Computed values

Q: What does r2SCAN+SOC give for Nb substituting for Ta in Ti2TaSi6 (C222) (1 in 4)?
A: The density of electronic states g(E) within roughly 0.4 eV on either side of the Fermi level is 0.296 states/eV per atom.

Task: estimate the DFT (r2SCAN) result for PdPt₃Ni₆ (#6).
Answer: magnetic moment 0.63 μB per atom

Task: estimate the DFT (PBEsol) result for the (010) surface of In5P4Sb (Imm2) (10.6 Å film).
Answer: E_vac − E_VBM 4.63 eV

Q: What does DFT (PBEsol) give for a Cu_{Rh} center (14-fold site) in Sc₂FeRh₅B₂ (#127) (1 of 20 replaced)?
A: The ΔE_sub is 1.31 eV.

Task: estimate the DFT (PBEsol) result for Pd8Ni3Pt (P1) (remark: doubtful: the cell and its end members may not have kept one structure).
Answer: ΔE_mix vs. C2/m Pd₂Ni and C2/m Pd₂Pt 15.58 meV/atom

Q: What does DFT (PBEsol) give for vanadium incorporated on the Mo sublattice in NbMoCr₄ (#216) (1 of 4 replaced)?
A: The ΔE_sub is -0.15 eV.

Task: estimate the r2SCAN+rVV10 result for a Si_{Bi} center in RbLi₂BiCl₆ (#148) (1 of 4 replaced).
Answer: total spin magnetic moment of the cell 1 μB and max. atomic spin moment m_s 0.341 μB

Q: What does HISS give for the (101̄0) surface plane of BaRuV₂O₈ (#164) (14.3 Å thick film)?
A: The max. atomic spin moment m_s is 1.679 μB.

Q: What does MACE-MPA-0 (machine-learned potential) give for the (1 0 1) surface plane of RhNi₂Al₃ (#123) (13.8 Å thick film)?
A: The γ_surf is 2.15 J/m2.

Q: What does MACE-MPA-0 (machine-learned potential) give for a Liᵢ⁰ center in galena (PbS) (32-atom simulation cell, Pb-rich chemical potentials)?
A: The defect formation enthalpy ΔH_f is -0.68 eV.

Q: What does rev-vdW-DF2 give for W₃S₂Te₄ (#187)?
A: The atomic volume is 23.6 Å³/atom.

Task: estimate the GW (G0W0@r2SCAN) result for YCuW₂O₈ (#2).
Answer: E_onset (α = 10 μm⁻¹) 2.883 eV, optical reflectivity at a wavelength of 589 nm 17.31 %, RI at 589 nm 2.425, k (589 nm) 0.000, RI at 193 nm 2.649 and k (193 nm) 1.311